Simulation summary

MoWGa4Sb2O16 in Immm, #71 by r²SCAN (remark: doubtful: the cells may be in different spin or electronic states, so their differences needn't come from the stated change) => ΔH_mix relative to MoGa2SbO8 (Cmmm) and WGa2SbO8 (Cmmm) 10.22 meV/atom